First-principles data

r2SCAN run on low-density non-crystalline InGaZnO4 (mass density 4.75 g/cm³), O atom (bonded to 2 Ga and 1 Zn; 3.62 Å from the defect) at an O vacancy (charge +2; the missing O was bonded to 2 Ga and 1 Zn; nearest metals Ga at 2.5 Å, Ga at 2.9 Å, Zn at 3.0 Å, Ga at 3.6 Å and In at 3.8 Å) (remark: such values missed their lab check; a learned potential made the glass) finished: quadrupole coupling C_Q of ¹⁷O = 4.74 MHz, field-gradient asymmetry η = 0.63
optB88-vdW//r²SCAN+rVV10 run on amorphous SiO2 with 4.1 OH per nm², reaction [C5H13O2Si]* + Mo(cht)(CO)3 → [C5H13O2Si]Mo(cht)(CO)2* + CO (Mo(cht)(CO)3 = tricarbonyl(cycloheptatriene)molybdenum) at a full inhibitor layer of trimethoxy(propyl)silane (bound by Si(nPr)(OMe)3 + H* → SiC5H13O2* + CH4O; 2.8 per nm²), 1.45 nm² cell (remark: not checked against measurements; an unconfirmed saddle; one patch of a glass that a learned potential made; the slab has a lower form) finished: transition-state energy (relative to the separated reactants) = 1.07 eV, activation barrier (from the adsorbed state) = 1.86 eV